Calculated properties

Crystal & Case & Method & Remark & Result \\
\hline
reaction Ir(MeCp)(cod)* → Ir(cyclo[CCH2CH2CHCHCH2CH2CH])(MeCp)* + H* on Ir(111) precovered with 3.7 N per nm² & 1.61 nm² cell, cod: 1,5-cyclooctadiene & harmonic transition-state theory on rev-vdW-DF2 & this method missed its lab check on clean surfaces' barriers; any barrier to entering the layer is left out & log10 of the reaction probability per collision from the gas (300 °C, if the layer doesn't block it) 0.0 \\
N$_2$H$_4$* dissociation to 2 NH$_2$* on Mo(321) pre-covered with 6.3 I atoms/nm² & cell cross-section 1.11 nm^2 & harmonic transition-state theory on rev-vdW-DF2 & this method missed its lab check on clean surfaces' barriers; the barrier may be too high, as the path starts above the reactants' lowest state; any barrier to entering the layer is left out & log10 of the reaction probability per collision from the gas (300 °C, if the layer doesn't block it) 0.0 \\
reaction Co(iPr-amd)2* → Co(CH3CH(CH3)NC(CH2)NCH(CH3)CH3)(iPr-amd)* + H* on Si-terminated CoSi2(111) precovered with 6.1 Co per nm² & 1.49 nm² cell, iPr-amd: N,N'-diisopropylacetamidinate & harmonic transition-state theory on RPBE//rev-vdW-DF2 & the program warned about an electronic state; may be too fast, as any rise to the separated fragments isn't counted; may be bound too weakly, as this method favours another spin & log10 of the reaction probability per collision from the gas (300 °C) -21.8 \\
the reaction HCOOH* → CHOH* + O* on Ru(0001) precovered with 2.9 CH2CHCH2 per nm² & 1.02 nm² cell & harmonic transition-state theory on optB88-vdW//rev-vdW-DF2 & the same calculation in rev-vdW-DF2 missed its lab check on clean surfaces' barriers; any barrier to entering the layer is left out & log10 of the reaction probability per collision from the gas (300 °C, if the layer doesn't block it) -2.8 \\
the reaction TiI4* → TiI3* + I* on Al-terminated Al3Ti(110) precovered with 3.6 CH3CH(CH2)CH3 per nm² & 1.4 nm² cell & harmonic transition-state theory on rev-vdW-DF2 & this method missed its lab check on clean surfaces' barriers; any barrier to entering the layer is left out; may be too fast, as any rise to the separated fragments isn't counted & log10 of the reaction probability per collision from the gas (300 °C, if the layer doesn't block it) -6.6 \\
CH$_{3}$CHCH$_{2}$* → CH$_{2}$CHCH$_{2}$* + H* step on Ni-terminated δ-Ni$_{2}$Si(100), indexed with b < a < c, at an Si precoverage of 13.4 nm⁻² & slab cell with a surface area of 1.05 nm² & harmonic transition-state theory on r2SCAN+rVV10//rev-vdW-DF2 & the same calculation in rev-vdW-DF2 missed its lab check on clean surfaces' barriers; the barrier may be too high, as the path starts above the reactants' lowest state; the surface itself rearranges & log10 of the reaction probability per collision from the gas (300 °C) 0.0 \\
the reaction Rh(acac)3* → Rh(CH3C(O)CHC(CH2)O)(acac)2* + H* on Rh(211) precovered with 11.2 B per nm² & 1.78 nm² cell, acac: acetylacetonate & harmonic transition-state theory on RPBE//rev-vdW-DF2 & may be too fast, as any rise to the separated fragments isn't counted & log10 of the reaction probability per collision from the gas (300 °C) -22.9 \\
the reaction Mo(C6H6)2* → Mo(cyclo[CCHCHCHCHCH])(C6H6)* + H* on Si-terminated tetragonal MoSi2(112) precovered with 1.2 C6H6 per nm² & 1.65 nm² cell & harmonic transition-state theory on r2SCAN+rVV10//rev-vdW-DF2 & the same calculation in rev-vdW-DF2 missed its lab check on clean surfaces' barriers; may be too fast, as any rise to the separated fragments isn't counted & log10 of the reaction probability per collision from the gas (300 °C, if the layer doesn't block it) -5.1 \\
reaction Co(CO)$_{4}$* → Co(CO)$_{3}$* + CO* on Al/Co-terminated CoAl(110) precovered with 3.3 C$_{2}$H$_{5}$ per nm² & slab cell with a surface area of 0.91 nm² & harmonic transition-state theory on rev-vdW-DF2 & this method missed its lab check on clean surfaces' barriers; the barrier may be too high, as the path starts above the reactants' lowest state; may be too fast, as any rise to the separated fragments isn't counted & log10 of the reaction probability per collision from the gas (300 °C, if the layer doesn't block it) 0.0 \\
the reaction IrCl(CO)3* → Ir(CO)3* + Cl* on Si-terminated IrSi(011) (axes b < a < c) precovered with 7.6 Si per nm² & 1.57 nm² cell & harmonic transition-state theory on r2SCAN+rVV10//rev-vdW-DF2 & the same calculation in rev-vdW-DF2 missed its lab check on clean surfaces' barriers; no saddle, as the path falls straight to the products; may be too fast, as any rise to the separated fragments isn't counted & log10 of the reaction probability per collision from the gas (300 °C) 0.0 \\
reaction SiH$_{3}$N(CH$_{3}$)$_{2}$* → SiH$_{2}$N(CH$_{3}$)$_{2}$* + H* on Ru/Si-terminated CsCl-type RuSi(110) precovered with 14.4 Si per nm² & slab cell with a surface area of 0.97 nm² & harmonic transition-state theory on RPBE//rev-vdW-DF2 & the surface itself rearranges; may be too fast, as any rise to the separated fragments isn't counted & log10 of the reaction probability per collision from the gas (300 °C) -13.3 \\
the reaction AlI3* → AlI2* + I* on Al-terminated γ-TiAl(110) precovered with 8.8 CH3 per nm² & 1.37 nm² cell & harmonic transition-state theory on rev-vdW-DF2 & this method missed its lab check on clean surfaces' barriers; the layer has a lower arrangement that the search missed; the barrier may be too high, as the path starts above the reactants' lowest state; the saddle has no imaginary mode on a rigid slab; the surface itself rearranges; the search may have missed a lower arrangement of the layer; may include a further rebuilding of the surface; the layer is metastable; may be too fast, as any rise to the separated fragments isn't counted & log10 of the reaction probability per collision from the gas (300 °C, if the layer doesn't block it) -3.4 \\
the reaction TiF4* → TiF3* + F* on Si-terminated C54-TiSi2(111) precovered with 10.3 Cl per nm² & 1.36 nm² cell & harmonic transition-state theory on RPBE//rev-vdW-DF2 & the surface itself rearranges; counts from the reactant's rearranged layer; the top may be too high, as its layer is in a higher form than the reactant's; may include a further rebuilding of the surface; a lower path, on which other bonds change too, may exist; only an estimate, as no saddle converged; may be too fast, as any rise to the separated fragments isn't counted & log10 of the reaction probability per collision from the gas (300 °C, if the layer doesn't block it) -38.2 \\
adsorbed Nb(CH$_{3}$)$_{3}$Cl$_{2}$ splitting into adsorbed Nb(CH$_{3}$)$_{2}$Cl$_{2}$ and adsorbed CH$_{3}$ on the Si-terminated (10$\bar{1}$2) facet of NbSi$_{2}$, precovered with 3.3 N(CH$_{3}$)$_{2}$ nm⁻² & slab cell with a surface area of 1.53 nm² & harmonic transition-state theory on RPBE//rev-vdW-DF2 & the layer rearranges into a higher form than its reference, and a lower one may exist; the search may have missed a lower arrangement of the layer; may be too fast, as any rise to the separated fragments isn't counted & log10 of the reaction probability per collision from the gas (300 °C, if the layer doesn't block it) -28.7 \\
splitting of surface-bound SiH$_{2}$I$_{2}$ into adsorbed SiH$_{2}$I and one iodine adatom on the silicon-terminated (110) face of Mo$_{3}$Si precovered with 14.8 fluorine atoms per square nanometer & slab cell with a surface area of 1.35 nm² & harmonic transition-state theory on rev-vdW-DF2 & this method missed its lab check on clean surfaces' barriers; the layer has a lower arrangement that the search missed; the surface itself rearranges; counts from the reactant's rearranged layer; the top may be too high, as its layer is in a higher form than the reactant's; may include a further rebuilding of the surface; only an estimate, as no saddle converged & log10 of the reaction probability per collision from the gas (300 °C, if the layer doesn't block it) -22.1 \\
reaction Rh(CH2CHCH2)(CO)2* → Rh(CO)2* + CH2CHCH2* on Si-terminated MnP-type RhSi(011) (axes b < a < c) precovered with 3.8 CH2CHCH2 per nm² & slab cell with a surface area of 1.58 nm² & harmonic transition-state theory on RPBE//rev-vdW-DF2 & the layer has a lower arrangement that the search missed; the saddle has no imaginary mode on a rigid slab; the surface itself rearranges; any barrier to entering the layer is left out; may be too fast, as any rise to the separated fragments isn't counted & log10 of the reaction probability per collision from the gas (300 °C, if the layer doesn't block it) -18.8 \\
reaction Sc(Me-amd)Cp2* → ScCp2* + Me-amd* on Al/Sc-terminated Al3Sc(111) precovered with 2.0 Me-amd per nm² & 2.03 nm² cell, Me-amd: N,N'-dimethylacetamidinate & harmonic transition-state theory on RPBE//rev-vdW-DF2 & may be too fast, as any rise to the separated fragments isn't counted & log10 of the reaction probability per collision from the gas (300 °C, if the layer doesn't block it) -50.9 \\
reaction HCl* → Cl* + H* on Al/Rh-terminated RhAl(110) precovered with 6.9 Cl per nm² & slab cell with a surface area of 1.01 nm² & harmonic transition-state theory on RPBE//rev-vdW-DF2 & any barrier to entering the layer is left out & log10 of the reaction probability per collision from the gas (300 °C, if the layer doesn't block it) -7.0 \\
reaction Cu(hfac)(cod)* → Cu(cyclo[CCH$_{2}$CH$_{2}$CHCHCH$_{2}$CH$_{2}$CH])(hfac)* + H* on Al-terminated θ-CuAl$_{2}$(001) precovered with 1.6 CH$_{3}$CH(CH$_{2}$)CH$_{3}$ per nm² & 1.83 nm² cell, cod: 1,5-cyclooctadiene, hfac: hexafluoroacetylacetonate & harmonic transition-state theory on rev-vdW-DF2 & this method missed its lab check on clean surfaces' barriers; the layer has a lower arrangement that the search missed; the barrier may be too high, as the path starts above the reactants' lowest state; the barrier may be too low, as DFT didn't follow the whole path; may be too fast, as any rise to the separated fragments isn't counted & log10 of the reaction probability per collision from the gas (300 °C, if the layer doesn't block it) 0.0 \\
reaction IrCl(CO)$_{3}$* → IrCl(CO)$_{2}$* + CO* on Al/Ir-terminated IrAl(110) precovered with 2.0 CH$_{3}$CH(CH$_{2}$)CH$_{3}$ per nm² & slab cell with a surface area of 1.02 nm² & harmonic transition-state theory on optB88-vdW//rev-vdW-DF2 & the same calculation in rev-vdW-DF2 missed its lab check on clean surfaces' barriers; may be too fast, as any rise to the separated fragments isn't counted; further bonds break past the saddle & log10 of the reaction probability per collision from the gas (300 °C, if the layer doesn't block it) 0.0 \\
splitting of surface-bound TaBr$_{5}$ into adsorbed TaBr$_{4}$ and one bromine adatom on the silicon-terminated (10$\bar{1}$2) face of TaSi$_{2}$ precovered with 13.8 hydrogen atoms per square nanometer & slab cell with a surface area of 1.53 nm² & harmonic transition-state theory on rev-vdW-DF2 & this method missed its lab check on clean surfaces' barriers; any barrier to entering the layer is left out; may be too fast, as any rise to the separated fragments isn't counted & log10 of the reaction probability per collision from the gas (300 °C, if the layer doesn't block it) -1.9 \\
hydrogen transfer to the surface (SiH$_{3}$CH$_{3}$* → SiH$_{2}$CH$_{3}$* + H*) on Si-terminated NiSi$_{2}$(111) with an initial Si adatom density of 15.6 nm⁻² & slab cell with a surface area of 1.15 nm² & harmonic transition-state theory on RPBE//rev-vdW-DF2 & - & log10 of the reaction probability per collision from the gas (300 °C) -12.7 \\
the reaction Ni(iPr-dad)2* → Ni(iPr-dad)* + iPr-dad* on Ni/Si-terminated NiSi(111) precovered with 0.6 iPr-dad per nm² & 1.54 nm² cell, iPr-dad: 1,4-diisopropyl-1,4-diazabutadiene & harmonic transition-state theory on RPBE//rev-vdW-DF2 & the layer rearranges into a higher form than its reference, and a lower one may exist; any barrier to entering the layer is left out; DFT didn't follow the whole path; may be too fast, as any rise to the separated fragments isn't counted & log10 of the reaction probability per collision from the gas (300 °C, if the layer doesn't block it) -32.1 \\
reaction PtCl2(CO)2* → PtCl2(CO)* + CO* on Si-terminated PtSi(011) (axes b < a < c) precovered with 15.8 Si per nm² & slab cell with a surface area of 1.58 nm² & harmonic transition-state theory on optB88-vdW//rev-vdW-DF2 & the same calculation in rev-vdW-DF2 missed its lab check on clean surfaces' barriers; the search may have missed a lower arrangement of the layer; only an estimate, as no saddle converged; may be too fast, as any rise to the separated fragments isn't counted & log10 of the reaction probability per collision from the gas (300 °C) 0.0 \\